Relaxed structures from a DFT study of Sc at the coincidence interface of Mo(001) with TiN(001)

They can include metastable forms and reference structures, such as a clean host or a free molecule. Learned potentials proposed many of the starting structures, and made any amorphous part.

A slab (Mo74N36ScTi36, net moment 1.8 μB), relaxed in r2SCAN with the first 26 atoms held:
147
Lattice="6.3013 6.3013 0 -6.3013 6.3013 0 0 0 35.49" pbc="T T F"
Ti 0.128 2.231 12.841
N -2.032 6.373 12.768
Ti 2.118 4.221 12.874
Ti 0.077 6.375 12.884
Ti -2.03 8.482 12.884
Ti 2.101 8.51 12.869
Ti 0.106 10.506 12.869
Ti -2.035 4.213 12.968
N -4.114 4.291 12.956
N 0.045 4.298 12.969
N 4.235 4.281 12.975
N 2.178 6.338 12.975
Ti -4.191 6.37 12.968
Ti 4.269 6.372 12.971
N 0.043 8.448 12.971
N -4.107 8.45 12.969
N 0.029 0.049 13.082
N -2.054 2.132 13.082
Mo -3.588 4.816 15.112
Mo -0.289 4.812 15.117
Mo 2.977 5.08 15.126
Mo -3.592 8.115 15.117
Mo -0.277 8.128 15.126
Mo -0.518 1.585 15.201
Mo 3.044 7.966 15.172
Mo -0.438 11.449 15.172
Sc -2.046 4.223 4.488
N 0.067 2.141 6.545
N -2.044 4.26 6.503
N 2.167 4.264 6.511
N -4.16 6.375 6.511
N 0.072 6.376 6.516
N 4.258 6.353 6.512
N 2.147 8.444 6.537
N -2.043 8.469 6.499
N 0.047 10.566 6.52
Ti -2.042 2.084 6.622
Ti -4.218 4.264 6.625
Ti 0.131 4.262 6.619
Ti -2.043 6.435 6.605
Ti 0.064 0.066 6.686
Ti 2.152 2.151 6.678
Ti 4.256 4.26 6.684
Ti 2.15 6.368 6.682
Ti 0.062 8.454 6.677
Ti -2.045 4.257 8.587
N -2.044 6.361 8.64
N 0.058 0.062 8.693
N -2.044 2.162 8.682
Ti 0.044 2.178 8.717
N 2.155 2.155 8.678
N -4.14 4.264 8.672
N 0.052 4.262 8.666
Ti 2.151 4.251 8.696
N 4.259 4.262 8.682
Ti -4.135 6.35 8.671
Ti 0.046 6.349 8.678
N 2.155 6.364 8.681
Ti 4.26 6.363 8.697
Ti -2.044 8.468 8.682
N 0.059 8.458 8.673
Ti 2.17 8.482 8.703
Ti 0.061 10.556 8.707
Ti 0.039 0.059 10.831
Ti -2.045 2.149 10.844
N 0.058 2.161 10.81
N -2.044 4.248 10.82
Ti -4.114 4.283 10.799
Ti 0.031 4.277 10.791
N 2.152 4.261 10.807
Ti 4.253 4.294 10.799
Ti -2.056 6.343 10.803
N -4.157 6.361 10.833
N 0.065 6.363 10.812
Ti 2.19 6.359 10.808
Ti -4.124 8.442 10.783
N -2.042 8.466 10.81
Ti 0.045 8.452 10.771
N 2.158 8.463 10.815
N 0.061 10.565 10.812
N 4.263 6.372 10.85
Mo 1.242 3.347 16.616
Mo -1.913 6.491 16.565
Mo 1.223 6.498 16.614
Mo -1.906 9.628 16.611
Mo 1.232 9.637 16.627
Mo -1.909 3.365 16.652
Mo -5.04 6.496 16.652
Mo 4.383 6.487 16.806
Mo -3.481 4.924 18.234
Mo -0.338 4.93 18.23
Mo 2.801 4.906 18.233
Mo -3.475 8.067 18.232
Mo -0.343 8.061 18.228
Mo 2.795 8.078 18.247
Mo -0.325 1.778 18.258
Mo -0.327 11.201 18.25
Mo 1.239 3.344 19.794
Mo -1.911 3.351 19.804
Mo -5.055 6.492 19.8
Mo -1.912 6.494 19.77
Mo 1.231 6.491 19.797
Mo -1.915 9.636 19.788
Mo 1.237 9.643 19.807
Mo 4.39 6.492 19.854
Mo -0.336 1.769 21.393
Mo -3.486 4.918 21.382
Mo -0.337 4.919 21.38
Mo 2.812 4.916 21.385
Mo -3.486 8.068 21.384
Mo -0.341 8.067 21.375
Mo 2.814 8.069 21.384
Mo -0.336 11.217 21.39
Mo 1.238 3.345 22.943
Mo -5.064 6.491 22.945
Mo -1.914 3.341 22.96
Mo -1.912 6.492 22.951
Mo 1.239 6.496 22.977
Mo 4.388 6.492 22.976
Mo -1.912 9.644 22.954
Mo 1.238 9.641 22.98
Mo -0.358 1.768 24.528
Mo -3.484 4.903 24.528
Mo -0.341 4.935 24.527
Mo 2.814 4.931 24.526
Mo -3.464 8.067 24.528
Mo -0.328 8.067 24.511
Mo 2.802 8.069 24.512
Mo -0.34 11.203 24.527
Mo -1.934 3.333 26.143
Mo 1.239 3.353 26.066
Mo -5.063 6.481 26.066
Mo -1.893 6.502 26.14
Mo 4.366 6.502 26.144
Mo -1.89 9.633 26.138
Mo 1.237 6.511 26.177
Mo 1.238 9.626 26.178
Mo -0.466 8.067 27.526
Mo 2.931 8.068 27.525
Mo -0.247 1.771 27.649
Mo -0.269 4.828 27.593
Mo 2.743 4.816 27.595
Mo -3.554 5.012 27.595
Mo -3.573 8.067 27.649
Mo -0.268 11.316 27.596
Mo 1.237 3.359 28.993
Mo -5.061 6.479 28.991
